First-principles data

1. In4AsP3 (space group P-43m, cubic), interstitial Pd atom (Pd_i), an ordered alloy, with the pure elements as reservoirs: rev-vdW-DF2 with HSE06 band edges (remark: a lower state may be missing; not checked against measurements) formation energy with Fermi level in mid gap 0.78 eV, most stable charge with Fermi level in mid gap 0.00 e
2. InAlP2 (space group P-4m2, tetragonal), Sb substituting for In (SbIn), with the pure elements as reservoirs: rev-vdW-DF2 with HSE06 band edges (remark: not checked against measurements) formation energy with Fermi level in mid gap 2.05 eV, most stable charge with Fermi level in mid gap 1 e
3. rock-salt lead selenide, interstitial Ta atom (Ta_i), with the pure elements as reservoirs: r²SCAN+rVV10 with HSE06 band edges (remark: a lower state may be missing; an unsure finite-size correction; not checked against measurements) formation energy with Fermi level in mid gap 1.62 eV, most stable charge with Fermi level in mid gap 5 e
4. MgZnO2 (space group Pmc2_1, orthorhombic), Ir substituting for Mg (IrMg), an ordered alloy, with the pure elements as reservoirs: r²SCAN with HSE06 band edges (remark: not checked against measurements) formation energy with Fermi level in mid gap 7.45 eV, most stable charge with Fermi level in mid gap 1 e
5. cubic lanthanum oxide, Ca substituting for La (CaLa), on the 24d site with 6 O neighbours at a mean 2.45 Å, with the pure elements as reservoirs: rev-vdW-DF2 with HSE06 band edges (remark: not checked against measurements) formation energy with Fermi level in mid gap 1.99 eV, most stable charge with Fermi level in mid gap -1 e
6. rhombohedral barium titanate (space group R3m, rhombohedral), Si substituting for O (SiO), with the pure elements as reservoirs: r²SCAN with HSE06 band edges (remark: an unsure finite-size correction; not checked against measurements) formation energy with Fermi level in mid gap 2.89 eV, most stable charge with Fermi level in mid gap 6 e
7. luzonite Ga3AlAs4 (space group P-43m), Re on Ga's site, an ordered alloy, with the pure elements as reservoirs: rev-vdW-DF2 with HSE06 band edges (remark: not checked against measurements) formation energy with Fermi level in mid gap 3.35 eV, most stable charge with Fermi level in mid gap 0.00 e
8. MgZn3Se4 (space group P-43m, cubic), Rh substituting for Zn (RhZn), an ordered alloy, with the pure elements as reservoirs: r²SCAN with HSE06 band edges (remark: not checked against measurements) formation energy with Fermi level in mid gap 2.48 eV, most stable charge with Fermi level in mid gap 0.00 e
9. HZO (space group Cmmm, orthorhombic), K substituting for Hf (KHf), with the pure elements as reservoirs: r²SCAN with HSE06 band edges (remark: not checked against measurements) formation energy with Fermi level in mid gap 8.59 eV, most stable charge with Fermi level in mid gap -3 e
10. C-type dysprosium oxide, Ba substituting for Dy (BaDy), on the 8a site with 6 O neighbours at a mean 2.28 Å, with the pure elements as reservoirs: HSE06 (remark: the guest's 4f shell is frozen; not checked against measurements) formation energy with Fermi level in mid gap 4.19 eV, most stable charge with Fermi level in mid gap -1 e, formation energy with Fermi level at valence band top (charge +1) 5.20 eV, formation energy with Fermi level at valence band top (charge -1) 6.92 eV
11. Mg3CdTe4 (space group P-43m, cubic), Er substituting for Mg (ErMg), an ordered alloy, with the pure elements as reservoirs: HSE06 (remark: the guest's 4f shell is frozen; not checked against measurements) formation energy with Fermi level in mid gap -0.61 eV, most stable charge with Fermi level in mid gap 1 e, formation energy with Fermi level at valence band top (charge +1) -1.98 eV, formation energy with Fermi level at valence band top (charge -1) 3.09 eV
12. orthorhombic antimony trisulfide, Ag substituting for Sb (AgSb), on the 4c site with 6 S neighbours at a mean 2.84 Å, with the pure elements as reservoirs: HSE06 (remark: a lower state may be missing; not checked against measurements) formation energy with Fermi level in mid gap 0.53 eV, most stable charge with Fermi level in mid gap -2 e, formation energy with Fermi level at valence band top (charge +2) 0.82 eV, formation energy with Fermi level at valence band top (charge 0) 1.28 eV, formation energy with Fermi level at valence band top (charge -2) 2.37 eV, formation energy with Fermi level at valence band top (charge -4) 5.72 eV
13. lead zirconate (space group Pbam, orthorhombic), interstitial Au atom (Au_i), with the pure elements as reservoirs: rev-vdW-DF2 with HSE06 band edges (remark: a lower state may be missing; not checked against measurements) formation energy with Fermi level in mid gap 2.85 eV, most stable charge with Fermi level in mid gap 1 e
14. InAl3P4 (space group P-43m), Be on Al's site, an ordered alloy, with the pure elements as reservoirs: rev-vdW-DF2 with HSE06 band edges (remark: not checked against measurements) formation energy with Fermi level in mid gap 0.87 eV, most stable charge with Fermi level in mid gap -1 e
15. Al8SbAs7 (space group F-43m, cubic), I substituting for As (IAs), an ordered alloy, on the 4b site with 4 Al neighbours at a mean 2.48 Å, with the pure elements as reservoirs: r²SCAN with HSE06 band edges (remark: not converged with the cell's size; not checked against measurements) formation energy with Fermi level in mid gap 1.96 eV, most stable charge with Fermi level in mid gap 2 e
16. Ga3AlP4 (space group P-43m, cubic), In substituting for Ga (InGa), an ordered alloy, with the pure elements as reservoirs: rev-vdW-DF2 with HSE06 band edges (remark: not checked against measurements) formation energy with Fermi level in mid gap 0.65 eV, most stable charge with Fermi level in mid gap 0.00 e